Simulation summary

K2PtS2 (Immm) | LDA | enthalpy of formation: -1.1 eV per atom
InGaBSb3 (Cm) | PET-MAD-S 1.6 (machine-learned potential) | bulk modulus B: 57 GPa
ordered AuIn0.5Al1.5 (P-4m2) | PBEsol | bulk modulus B: 105 GPa
KAgGa2S4 (I-42m) | r2SCAN | average electron effective mass: 0.22 m_0
NaPtPS4 (I4/mcm) | HSE06 | elastic-constant Debye temperature TD: 208.1 K
ordered HfZn0.5Cd0.5 (P4/mmm) | PBEsol | bulk modulus B: 113 GPa
pyrite-type iridium oxide | r2SCAN | ρ: 12.81 g/cm³ | nearest-neighbor distance averaged over all atoms: 1.997 Å | a-axis lattice constant: 4.881 Å | mean Ir-site bond distance (CN = 6): 1.997 Å [experiment: IrO2 (tetragonal, P42/mnm): density = 11.7 g/cm³ (298 K)]
ZrCo2As2 (I4/mmm) | PBEsol | vt (polycrystal): 2.506 km/s | elastic-constant Debye temperature TD: 346.7 K
AuBi (Cmcm) | PBEsol (remark: doubtful) | b-axis lattice constant: 7.865 Å
BeAg2GeTe3Se (P1), (001) plane strained biaxially by +3% | PET-OMAD-S (machine-learned potential) | frequency of the lowest Γ-point optical mode (negative values denote imaginary frequencies): 31.16 1/cm
fluorite CdF2 (Fm-3m) | rev-vdW-DF2 | ρ: 6.210 g/cm³ | nearest-neighbor distance averaged over all atoms: 2.355 Å | a-axis lattice constant: 5.439 Å | mean Cd-site bond distance (CN = 6): 2.355 Å [experiment: density = 6.33 g/cm³ (298 K), a = 5.4 Å (fluorite, 298 K)]
quaternary Heusler MnCoNiSn, (001) plane strained biaxially by -0.5% | HISS | D(E) averaged from about 0.2 eV below to about 0.2 eV above EF: 0.168 states/eV per atom | spin polarisation in the vicinity of the Fermi level: 35.19 % | highest spin magnetic moment among all atomic sites: 4.250 Bohr magnetons | energy relative to the unstrained structure: 0.238 meV/atom | direction-averaged in-plane stress σip (positive for tension): -0.726 GPa
BaCaZnTe3 (Cmcm) | PBEsol+D3(BJ) (remark: doubtful: it includes the strain energy of another functional's geometry) | enthalpy of formation: -1.2 eV per atom
chalcopyrite AgInS2 (I-42d), -1% uniaxial strain along [100] | r2SCAN | energy relative to the unstrained structure: 0.187 meV/atom | uniaxial stress (+ tensile, − compressive): -0.240 GPa
NbRhPtAg (I-4m2) | r2SCAN | D(E) averaged from about 0.2 eV below to about 0.2 eV above EF: 0.413 states/eV per atom | average Fermi velocity: 5.704 10⁵ m/s | ħω_p (directional average): 4.962 eV | ωp (basal plane): 4.496 eV | ħω_p,c: 5.782 eV | ρ × λ (directional average): 12.22 10⁻¹⁶ Ω m²
ScInN2 (P3m1) | LAK (remark: doubtful) | orientationally averaged effective hole mass (harmonic average): 1.313 m_0